At the r2SCAN+rVV10 level, the (100) surface of Ba2ZnSe3 in Pnma (ending in Ba over Se, half a plane of Ba, Se, Zn and Se) shows a Δz of surface Ba (positive away from the slab center) of -0.28 Å.

At the HSE06 level, the (001) surface of CaP4 in P21/c (ending in P over P and P, from the bulk band edges) shows an E_vac − E_CBM of 4.36 eV.